DFT results

r2SCAN+rVV10 gives K2In3Cl8 (C2/m) an ε2^inter(0.5 eV) of 0.00, an ε2^inter(0.75 eV) of 0.00, an ε2^inter(1 eV) of 0.00, an ε2^inter(1.25 eV) of 0.00, an ε2^inter(1.5 eV) of 0.00 and an ε2^inter(2 eV) of 0.01. r2SCAN+U gives InTiF6 (P-1) a formation energy from the elements of -3.25 eV per atom.